formula, symmetry, system, theory, remark, result
TaNb5AsP5, P1, "neutral As-on-Ta antisite, 48-atom cell, from the pure elements", DFT-r2SCAN, -, formation enthalpy 4.73 eV
ordered Sn0.1Si0.9, I-4, -, DFT-r2SCAN, -, calculated largest Eg near the Fermi energy 0.780 eV; calculated energy gap between occupied and unoccupied states 0.780 eV
Cd2SnS2Se, P3m1, -, PET-OMat-S (machine-learned potential), without LO-TO splitting, highest optical phonon frequency at Γ 232 cm-1
IrAsTe, Pca21, "(010) surface, 18.5 Å film", DFT-r2SCAN, -, calculated band gap 0.71 eV
Ag3AuIn8, P422, -, HSE03, -, mixing enthalpy with respect to I4/mcm AgIn2 and I4/mcm AuIn2 -3.868 meV per atom
BaSr15, P4/mmm, -, optB88-vdW, -, density of states within about 0.4 eV of the Fermi energy 1.432 states/eV per atom
RhPt3Zn4, P4/mmm, -, DFT-HSE06, -, single-crystal elastic constant C33 244.6 GPa; single-crystal elastic constant C44 98.89 GPa; Poisson's ratio (Hill) 0.337
HfFeP(100), Pnma, 12.4 Å film, DFT-HSE06, -, calculated band gap 0.00 eV